According to r2SCAN, tetragonal InAl₄As₄Sb in I4̄m2 (on the lattice of GaAl4As4Sb) (remark: without LO-TO splitting) has a highest Γ-point phonon frequency of 389 1/cm.